Simulation summary

Formula, System, Theory, Remark, Result
adsorbed SiH2I on the Si-terminated (111) surface of C54-phase TiSi2 at a C6H6 precoverage of 1.7 nm⁻², periodic surface cell of 1.82 square nanometres, rev-vdW-DF2, -, closest Si(ads)–Ti(surf) contact 2.59 angstrom; shortest Si-Si bond length at the adsorbate/surface interface 2.74 angstrom; closest I(ads)–Si(surf) contact 3.07 angstrom; Si–H bond length in the adsorbate 1.51 angstrom; Si–I bond length in the adsorbate 2.68 angstrom
SiCl2F on the Si/Ti-terminated (0001) surface of Ti5Si3, -, rev-vdW-DF2, the program warned about an electronic state, closest Si(ads)–Ti(surf) contact 2.60 angstrom; closest Cl(ads)–Ti(surf) contact 2.65 angstrom; F–Si bond length in the adsorbate 1.64 angstrom; Si–Cl bond length in the adsorbate 2.15 angstrom